DFT results

We ran DFT-PBEsol on a Zr-for-Ta substitution (ZrTa) (site 3 of 3) in ordered TaW0.8Mo0.2 (P4/mmm) (1 out of 20) and found that its N(E) within ~0.4 eV of EF is 0.774 states/eV per atom.

We ran DFT-r2SCAN on Sn substituting for Al in TiNbGaAl (Pmmm) (1 in 8) and found that its lattice parameter a is 3.943 Å, its unit-cell parameter b is 4.009 Å, its c lattice constant is 4.099 Å, its mean distance between the dopant and its 12 nearest neighbours is 2.896 Å and its change in average atomic volume is 1.249 %.

In the lab, undoped ZnTe (cubic, F-43m) shows a band gap of 2.26 eV (300 K). We ran DFT-r2SCAN on a Ni-for-Zn substitution (NiZn) in cubic ZnTe (1 out of 27) (remark: doubtful: the run may have ended in a false, metastable or unconverged electronic or spin state) and found that its calculated largest gap near EF is 1.187 eV and its calculated highest occupied to lowest unoccupied eigenvalue gap is 0.000 eV.

We ran DFT-r2SCAN on Sr3AuSn3 (P-1) and found that its lattice parameter a is 4.917 Å, its unit-cell parameter b is 6.394 Å and its c lattice constant is 15.23 Å.

When Sc9Ni3PtAu5 (Cm) (far pair) is calculated with MS1 (remark: doubtful: it includes the strain energy of another functional's geometry), the pair interaction energy (negative = attractive) is -0.113 eV.

We ran v2-sregTM on the (11-20) facet of Hf2 N4 V1 Zr1 (R3m) (7.9 Å thick film) and found that its N(E) within ~0.2 eV of EF is 0.523 states/eV per atom.

When Pb substituting for Al (9-fold site) in La3Cu2Al3 (P21/m) (1 in 12) is calculated with DFT-r2SCAN, the N(E) within ~0.4 eV of EF is 0.687 states/eV per atom.

When the (10-10) facet of L11-ordered AuCu (12.2 Å thick film) is calculated with DFT-HSE06, the calculated band gap Eg is 0.00 eV.

When a neutral Ca vacancy in Ca2IrCuN (P4/mmm) (30-atom cell) is calculated with SG4, the N(E) within ~0.4 eV of EF is 0.396 states/eV per atom.

We ran PET-MAD-S 1.6+D3(BJ) (machine-learned potential) on ordered WS1.5Se0.5 (R3m) and found that its compression modulus is 65 GPa.

When the (10-10) facet of Ga3 Ge2 La3 Mn1 (P-62m) (18.7 Å thick film) is calculated with DFT-HSE06 (remark: not the ground state), the N(E) within ~0.2 eV of EF is 0.370 states/eV per atom, the DOS spin polarization near EF is -6.40 % and the maximum spin magnetic moment on a single atom is 4.112 μ_B.

We ran DFT-PBEsol on CdZn2S2Te (P3m1) and found that its single-crystal elastic constant C33 is 108.8 GPa, its single-crystal elastic constant C44 is 20.38 GPa, its Poisson's ratio νH in the Hill approximation is 0.327, its polycrystalline longitudinal sound velocity is 4.271 km s⁻¹, its vt (polycrystal) is 2.168 km s⁻¹ and its elastic Debye temperature θD is 251.2 K.